Simulation summary

The v_Se^0 defect (site 1 of 3) in PtNb2Se6 in C2/m, #12 (27-atom cell) was studied in rVV10, where its density of states within about 0.4 eV of the Fermi level equals 0.348 states/eV per atom.
Within HSEsol, the v_Ru^0 defect in ScRuFe2C in P4/mmm, #123 (30-atom cell) is found to have a density of states within about 0.4 eV of the Fermi level of 0.341 states/eV per atom, a spin polarisation near the Fermi level of -25.75 %, a net spin moment of the cell of 25.33 μB and a largest spin moment on one atom of 2.694 μB.
The C_i^0 defect in LaPdIn4Ga2 in P4/mmm, #123 (32-atom cell) was studied in DFT (r2SCAN), where its density of states within about 0.4 eV of the Fermi level equals 0.316 states/eV per atom.
Co3PdNi in Cmcm, #63 was studied in hybrid DFT (HSE06), where its density of states within about 0.4 eV of the Fermi level equals 0.355 states/eV per atom, its spin polarisation near the Fermi level equals -37.98 % and its largest spin moment on one atom equals 2.155 μB.